Simulation summary

ordered Mg₀.₅Hg₀.₅S [R-3m, No. 166], Sb substituting for S, 1/14 substitution by PBEsol -> total magnetization of the cell 0.999 μ_B, largest local magnetic moment (spin contribution) 0.264 μ_B
Rb₂TlInI₄ (rubidium thallium indium iodide) [P2/m, No. 10], Te substituting for I (next to 2 In, 3 Rb and 1 Tl), 1/16 substitution by r²SCAN -> total magnetization of the cell 1 μ_B, largest local magnetic moment (spin contribution) 0.256 μ_B